Simulation summary

When BaTiO3 (Pm-3m) is measured, the refractive index is 2.42 (cubic, paraelectric phase at the Curie point). According to HSE06 hybrid DFT, cubic BaTiO3 (Pm-3m) has a strong optical absorption onset E_onset at 10 μm⁻¹ of 3.932 eV, a reflectance (589 nm) of 15.64 %, a refractive index at a wavelength of 589 nm of 2.308, an imaginary refractive index (589 nm) of 0.000, a refractive index at a wavelength of 193 nm of 1.591 and an imaginary refractive index (193 nm) of 1.374.

According to BLYP, monoclinic Ta₂Ni₇ (C2/m) has a computed electronic band gap of 0.00 eV.

At the r2SCAN meta-GGA level, monoclinic Cd₅HgO₆ (C2/m) shows a shortest bond length from Cd to its first coordination sphere of 2.309 Å and a longest Cd bond length in the first coordination shell of 2.391 Å.

According to revTPSS, monoclinic LaCN₂Cl (P2₁/m) ((001) in-plane biaxial strain of -3.6%, no out-of-plane cell relaxation) has a computed electronic band gap of 3.41 eV.

According to PBEsol+D3(BJ), cubic Ag₃SO₄F (P4̄3m) (remark: doubtful: it includes the strain energy of another functional's geometry) has a formation energy from the elements of -0.81 eV per atom.

At the GLLB-SC level, trigonal Cd₃Zn₃Se₅Te (P3m1) ((0001) in-plane biaxial strain of +1.6%, no out-of-plane cell relaxation) shows a hole effective mass (harmonic mean over directions) of 0.296 m_e.

According to SevenNet-0 (machine-learned potential), cubic CsZnH₃ (Pm3̄m) has an atomic volume of 13.8 A^3/atom.

At the r2SCAN+SOC level, tetragonal La₂Pd₄GaAl₃ (P4̄m2) (uniaxial strain ∥ [001]: -2.4%) (remark: doubtful) shows an energy difference ΔE with respect to the unstrained lattice of 1.484 meV/atom.

According to PET-OMAD-S (machine-learned potential), orthorhombic Hg₅STe₄ (Imm2) ((010) in-plane biaxial strain of +3%, no out-of-plane cell relaxation) has an energy difference ΔE with respect to the unstrained lattice of 16.07 meV/atom and a mean in-plane stress σ∥ (positive = tensile) of 2.455 GPa.

At the DFT-LDA level, tetragonal Ni₅LiP (P4/mmm) (uniaxial strain ∥ [110]: +1.5%) shows a computed electronic band gap of 0.00 eV.

At the r2SCAN meta-GGA level, ZrAl3-type Pd3In (I4/mmm) (-1% biaxial strain in the (001) plane) shows an atomic volume of 16.0 A^3/atom.

At the MACE-MPA-0 (machine-learned potential) level, hexagonal Sn₆Se₅S (P6̄2m) shows a formation energy from the elements of -0.39 eV per atom.

At the DFT (PBEsol) level, cubic antiperovskite Ca₃SnO shows a VRH shear modulus G of 49.78 GPa, a VRH Young's modulus of 117.0 GPa, an elastic stiffness constant C11 of 118.5 GPa, an elastic stiffness constant C12 of 30.68 GPa, an elastic stiffness constant C44 of 54.12 GPa and a ν (Hill average) of 0.175.

At the LMBJ level, 1T-platinum disulphide (P3̄m1) (+3% biaxial strain parallel to (101̄0)) shows an electron effective mass of 0.42 m_e.

According to TM, rhombohedral As₂STe₂ (R3̄m) has an electron effective mass of 0.10 m_e.

According to r2SCAN meta-GGA, cubic VCd₃ (Pm3̄m) has a formation energy from the elements of 0.16 eV per atom.